Calculated properties

DFT-PBE run on Mn2P2As3BrCl2 (space group Cm) (remark: doubtful: it includes the strain energy of another functional's geometry) finished: formation energy referenced to the P31m phases of Mn2P2As3Cl3 and Mn2P2As3Br3 = -0.160 meV per atom